Calculated properties

formula; system; functional; remark; result
bare (110) face of In0.5Ga0.5As; O atom (bonded to Ru) of intact adsorbed RuO4, adsorption density 0.69 nm⁻²; PBEsol ΔSCF on r2SCAN+rVV10 geometries; "not checked against measurements; the alloy is an ordered stand-in; a bond of the surface opens; less sure, as electrons probably drifted into a level that the hole pulls down"; O 1s binding energy shift relative to O bonded to Ru in gas-phase RuO4 -3.41 eV
nitrided SiO2/Si0.75Ge0.25(110) (strained to Si); "Si atom (bonded to 2 Si at 2.34 to 2.38 Å and 1 Ge at 2.40 Å; 0.0 Å from the defect's centre; 0.3 Å into the Si0.75Ge0.25 from the interface) at a Si dangling bond (backed by two Si and one Ge) (charge -1; 0.3 Å into the Si0.75Ge0.25 from the interface) in a stack"; r2SCAN ΔSCF on HSE06 geometries; "atoms' shifts narrowly missed their lab check; one small model of the interface; the frozen core made Si's shifts 12% too large in test molecules"; Si 2p XPS peak shift towards higher binding energy from the mean peak position inside defect-free Si0.75Ge0.25 -1.45 eV
Si(100)-(2×1), with one OH and one H on each dimer, and every OH on the same side of the row; "reaction O-H* + O-Ti(NMe2)3* → (O)2Ti(NMe2)2* + HNMe2 (later ligand exchange; following O-H* + Ti(NMe2)4 → O-Ti(NMe2)3* + HNMe2; the grafted Ti is bonded to one O of the surface), 1.18 nm² cell"; HSE06-D3(BJ)//r2SCAN+rVV10 with a ωB97M-V cluster correction; "not checked against measurements; may be largely strain"; "E(separated products) − E(initial state) -0.10 eV; energy change to the adsorbed products, before desorption -0.52 eV; desorption energy E_des of the gaseous product 0.42 eV"
pristine Ru(0001); band of the in-plane vibration of H bonded to three Ru (2 modes per cell) at the reacting site before the step Cl* + H* → HCl (earlier: HCl dissociates at a bond to H), lateral cell size 1.0 nm²; DFT-PBEsol; not checked against measurements; IR intensity per cell from the dynamic dipole normal to the surface 0.0 km/mol
subsurface interstitial C under the Si/Ti-terminated TiSi(210) surface; axes b < c < a, 1.0 C atoms/nm², most stable site 2.15 to 4.3 Å deep; rev-vdW-DF2; -; "wavenumber ν̃ of the lowest of three localised carbon vibrations in a static lattice 367 cm^-1; middle of the three vibrational frequencies of C (host atoms fixed) 626 cm^-1; wavenumber ν̃ of the highest of three localised carbon vibrations in a static lattice 669 cm^-1"
otherwise H-covered Ge(110); reaction SiH2Br2(g) → SiH2Br* + Br* (dissociative adsorption) at two bonded surface atoms (bare Ge and bare Ge), 1.36 nm² cell; rev-vdW-DF2//r2SCAN+rVV10; not checked against measurements; "pre-reaction adsorption energy, negative when bound -0.37 eV; energy of reaction, from isolated reactants to product -1.47 eV"
an N vacancy near the interface of Si3N4 on the polar faces of GaN; 1.4 Å into the GaN from interface 1, the Ga face, (0001), of GaN against Si3N4, at a site bonded to 4 Ga; DFT-r2SCAN; "one site in one model; one charge is only metastable; a lower state of another sort isn't counted; the same calculation in HSE06 missed its lab check"; (0/-1) charge transition level above the VBM of GaN 2.62 eV
gaseous Mo(NH2); name: amidomolybdenum; binary-encounter-Bethe (BEB) theory on G0W0 levels//ωB97X-D3(BJ); "not checked against measurements; a structure keeps a stray imaginary mode"; "peak total electron-impact ionisation cross-section 10.4 Å²; electron energy at the peak of the ionisation cross section 63 eV"